RPBE on r²SCAN geometries gives Os diffusing by the vacancy mechanism in W2C (space group P-31m) (substitutional on the W site, paired with V_W) (remark: the same calculation in r2SCAN missed its lab check) a diffusion activation energy at constant vacancy concentration of 2.50 eV. r²SCAN gives Cd diffusing by the vacancy mechanism in V2N (space group P-31m) (on the V sublattice, in a pair with one V vacancy) (remark: this method missed its lab check) a diffusion activation energy at constant vacancy concentration of 2.25 eV. RPBE on r²SCAN geometries predicts that Be diffusing by the vacancy mechanism in NbAl3 (space group I4/mmm) (substitutional on the Al site, paired with V_Al) (remark: the same calculation in r2SCAN missed its lab check) has a diffusion activation energy at constant vacancy concentration of 1.24 eV. PBEsol on r²SCAN geometries predicts that Zr migration by the vacancy mechanism in MoSi2 (space group I4/mmm) (on Mo's site, paired with a vacancy of Mo) (remark: the same calculation in r2SCAN missed its lab check; may not be converged with the cell's size; an upper bound) has a diffusion activation energy at constant vacancy concentration of 5.89 eV. r²SCAN predicts that Au diffusing by the vacancy mechanism in TaN (space group P-62m) (substitutional on the Ta site, paired with V_Ta) (remark: this method missed its lab check; may not be converged with the cell's size) has a diffusion activation energy at constant vacancy concentration of 3.85 eV. PBEsol on r²SCAN geometries predicts that Ga diffusing by the vacancy mechanism in WC (space group P-6m2) (substitutional on the W site, paired with V_W) (remark: the same calculation in r2SCAN missed its lab check) has a diffusion activation energy at constant vacancy concentration of 2.74 eV. PBEsol on r²SCAN geometries gives Co diffusing by the vacancy mechanism in TiSi2 (space group Fddd) (starting from Co_Si + V_Si, lowest-energy pair with Co moved to the Ti site, axes a < b < c) (remark: the same calculation in r2SCAN missed its lab check; an upper bound) a diffusion activation energy at constant vacancy concentration of 0.27 eV. PBEsol on r²SCAN geometries predicts that Mo diffusing by the vacancy mechanism in Ni3Si (space group Pm-3m) (substitutional on the Ni site, paired with V_Ni) (remark: the same calculation in r2SCAN missed its lab check; an upper bound) has a diffusion activation energy at constant vacancy concentration of 0.80 eV. optB86b-vdW on r²SCAN geometries predicts that Au diffusing by the vacancy mechanism in TaB2 (space group P6/mmm) (substitutional on the Ta site, paired with V_Ta) (remark: the same calculation in r2SCAN missed its lab check) has a diffusion activation energy at constant vacancy concentration of 4.57 eV. PBEsol on r²SCAN geometries predicts that La diffusing by the vacancy mechanism in Pd2Si (space group P-62m) (substitutional on the Pd site, paired with V_Pd) (remark: the same calculation in r2SCAN missed its lab check; the whole cell distorts, so it may depend on the cell's size) has a diffusion activation energy at constant vacancy concentration of 0.89 eV. RPBE on r²SCAN geometries predicts that Mg diffusing by the vacancy mechanism in Ti3SiC2 (space group P63/mmc) (substitutional on the Si site, paired with V_Si) (remark: the same calculation in r2SCAN missed its lab check) has a diffusion activation energy at constant vacancy concentration of 1.13 eV. RPBE on r²SCAN geometries predicts that Sc migration by the vacancy mechanism in RuSi (space group Pm-3m) (on Si's site, paired with a vacancy of Si) (remark: the same calculation in r2SCAN missed its lab check) has a diffusion activation energy at constant vacancy concentration of 3.06 eV. r²SCAN predicts that Fe diffusing by the vacancy mechanism in Ni2Al3 (space group P-3m1) (substitutional on the Al site, paired with V_Al) (remark: this method missed its lab check) has a diffusion activation energy at constant vacancy concentration of 0.98 eV. RPBE on r²SCAN geometries gives Sn migration by the vacancy mechanism in MoP (space group P-6m2) (on Mo's site, paired with a vacancy of Mo) (remark: the same calculation in r2SCAN missed its lab check; a structure wasn't relaxed in its final electronic state; an upper bound) a diffusion activation energy at constant vacancy concentration of 3.11 eV. RPBE on r²SCAN geometries gives Mo diffusing by the vacancy mechanism in IrO2 (space group P42/mnm) (substitutional on the Ir site, paired with V_Ir) (remark: the same calculation in r2SCAN missed its lab check; a lower path may be missing) a diffusion activation energy at constant vacancy concentration of 3.30 eV. RPBE on r²SCAN geometries gives Os diffusing by the vacancy mechanism in TiC (space group Fm-3m) (substitutional on the Ti site, paired with V_Ti) (remark: the same calculation in r2SCAN missed its lab check; a lower path may be missing) a diffusion activation energy at constant vacancy concentration of 5.24 eV. optB86b-vdW on r²SCAN geometries predicts that In diffusing by the vacancy mechanism in PtAl2 (space group Fm-3m) (substitutional on the Al site, paired with V_Al) (remark: the same calculation in r2SCAN missed its lab check) has a diffusion activation energy at constant vacancy concentration of 0.72 eV. PBEsol on r²SCAN geometries predicts that Mo diffusing by the vacancy mechanism in AuAl2 (space group Fm-3m) (substitutional on the Al site, paired with V_Al) (remark: the same calculation in r2SCAN missed its lab check; may not be converged with the cell's size; a moment differs between the k-meshes) has a diffusion activation energy at constant vacancy concentration of 1.21 eV. PBEsol on r²SCAN geometries gives Ge diffusing by the vacancy mechanism in Mo3Si (space group Pm-3n) (substitutional on the Mo site, paired with V_Mo) (remark: the same calculation in r2SCAN missed its lab check; an upper bound) a diffusion activation energy at constant vacancy concentration of 1.65 eV. PBEsol on r²SCAN geometries gives La diffusing by the vacancy mechanism in RhAl (space group Pm-3m) (substitutional on the Rh site, paired with V_Rh) (remark: the same calculation in r2SCAN missed its lab check; may not be converged with the cell's size; an upper bound) a diffusion activation energy at constant vacancy concentration of 2.73 eV. optB86b-vdW on r²SCAN geometries gives Cd diffusing by the vacancy mechanism in VN (space group P-6m2) (substitutional on the N site, paired with V_N) (remark: the same calculation in r2SCAN missed its lab check; a structure wasn't relaxed in its final electronic state; an upper bound) a diffusion activation energy at constant vacancy concentration of 2.20 eV.